Calculated properties

[HISS] •N≡Ga3 dangling bond with an added H, near the interface of Al2SiO5 on GaN(0001), N-face GaN(000-1)/Al2SiO5, interface no. 2, 1.2 Å on the GaN side (remark: one site in one model; a metastable level in HSE06; a lower structure may be missing; involves a charge at which the stack's own anions bond to each other; the carrier is trapped on other atoms nearby; the same calculation in HSE06 missed its lab check): thermodynamic charge-state transition energy (+2/+1) from the valence band top of GaN = 0.36 eV